We ran r2SCAN on the recoil ejection of H from the surface of H-Si(110) with one Si-H bond on each topmost Si atom (recoil of the topmost H atom (1 H-Si bond to the surface) at 50° to the outward normal, random open azimuth, 1.25 nm² supercell at 0 K) (remark: Bader's method divides the host's own bonds unreliably) and found that its average net atomic charge (Bader) per Si atom bonded to it before the recoil is applied is 0.54 e.